Computed values

Compound & Symmetry & Theory & V/N [Å^3/atom] \\
\hline
trigonal RbSnP & P3m1 & LAK & 32.8 \\